DFT results

With r2SCAN+rVV10, we obtain for InGaS₃ [C2/m] a me*[010] of 0.21 m₀, an effective mass mn* for electrons 8° away from the c axis of 0.25 m₀ and a CB effective mass me* at 8° from the a* direction of 0.30 m₀.
Calculations on tetragonal inverse spinel magnesium orthostannate with DFT (r2SCAN) yield a conduction-band effective mass parallel to the ab plane of 0.35 m₀ and an electron effective mass along c of 0.36 m₀.
With r2SCAN+U, we obtain for Li₂FePuO₆ [R3] a conduction-band effective mass parallel to the ab plane of 2.8 m₀ and an electron effective mass along c of 2.5 m₀.
With r2SCAN+rVV10, we obtain for C₂H₃MnN₉O [P2₁/c] an electron effective mass me* at 7° from a of 5.2 m₀, a me*[010] of 8.6 m₀ and a me* at 7° from the ab-plane normal of 15 m₀.
With DFT (r2SCAN), we obtain for monoclinic Sm₂SiO₄Te an electron effective mass along c of 1.5 m₀, a me*[010] of 1.8 m₀ and an electron effective mass perpendicular to the bc plane of 8.6 m₀.
Calculations on CsLi₂(OH)₃ [P2₁/m] with DFT (r2SCAN) yield a me* at 31° from the ab-plane normal of 0.48 m₀, a me*[010] of 0.53 m₀ and an electron effective mass me* at 31° from a of 0.56 m₀.
Calculations on Cu₂ZnSnSe₃S [P1] with DFT (r2SCAN) yield an effective mass mn* for electrons 19° away from the c axis of 0.068 m₀, an electron effective mass me* at 12° from a of 0.072 m₀ and an electron effective mass m* along a direction tilted 12° from the reciprocal axis b* of 0.078 m₀.
With r2SCAN+rVV10, we obtain for C₂₆H₆F₁₀N₂ [P-1] a conduction-band effective mass at 19° from [011] of 4.8 m₀, a conduction-band effective mass at 23° from [1−11] of 8.2 m₀ and a conduction-band effective mass at 23° from [11−1] of 12 m₀.
With DFT (r2SCAN), we obtain for SnAs₂O₄ [P2₁/c] a me*[010] of 0.94 m₀, a conduction-band effective mass at 4° from [10−1] of 1.0 m₀ and a conduction-band effective mass at 15° from [101] of 1.8 m₀.
Calculations on AlMoSbO₆ [P-31c] with DFT (r2SCAN) yield a conduction-band effective mass parallel to the ab plane of 14 m₀ and an electron effective mass along c of 6.2 m₀.
With DFT (r2SCAN), we obtain for Ca2SeF2 [I4/mmm] a conduction-band effective mass parallel to the ab plane of 0.86 m₀ and an electron effective mass along c of 4.2 m₀.
With r2SCAN+U, we obtain for Co6OF11 [Amm2] an electron effective mass me* along the a direction of 7.1 m₀.
With r2SCAN+rVV10, we obtain for TlBaUS₄ [I4mm] a conduction-band effective mass parallel to the ab plane of 3.5 m₀.
With r2SCAN+U, we obtain for triclinic nickel metavanadate an effective mass mn* for electrons 3° away from the c axis of 2.2 m₀, an electron effective mass me* at 2° from a of 5.3 m₀ and an electron effective mass m* along a direction tilted 2° from the reciprocal axis b* of 20 m₀.
With DFT (r2SCAN), we obtain for SnP₄O₁₂ [C2/c] a CB effective mass me* at 11° from the a* direction of 0.68 m₀, an effective mass mn* for electrons 11° away from the c axis of 1.0 m₀ and a me*[010] of 1.0 m₀.
Calculations on CoW(PO₄)₂ [P2₁/m] with r2SCAN+U yield a me*[010] of 1.1 m₀ and an electron effective mass me* along the a direction of 8.5 m₀.